{"formula": "clean C54-TiSi2(001)", "case": "surface Si atom (bonded to 2 Si and 4 Ti, and to Si of the adsorbate; 0.1 Å above the adsorbate-free surface's top heavy atom; one of 2 alike) beside intact adsorbed SiH3, at a coverage of 0.64/nm²", "xc": "PBEsol ΔSCF on r2SCAN+rVV10 geometries", "remark": "its lab check passed, but had no case like this; the thin slab distorts; the surface is metastable, as it has a lower form", "Si 2p3/2 core-level binding energy relative to EF (calibrated against one experimental peak) [eV]": 99.37, "ΔEB(Si 2p3/2) relative to the substrate line [eV]": 0.21}
{"formula": "bare β-Si3N4(0001)", "case": "surface Si atom (bonded to 3 N, and to F of the adsorbate; 0.2 Å below the adsorbate-free surface's top heavy atom) beside reacted hexafluorobutadiene (split into C2F3 (on N and Si), C2F2 (on N and Si) and F (on Si)), coverage 0.67 per nm²", "xc": "PBEsol ΔSCF on r2SCAN+rVV10 geometries", "remark": "its lab check passed, but had no case like this; the surface is metastable, as it has a lower form; other products may be lower", "Si 2p3/2 core ionization energy (relative to the vacuum level of the surface with no adsorbate, calibrated using one experimental peak) [eV]": 107.72, "ΔEB(Si 2p3/2) relative to the substrate line [eV]": 1.00}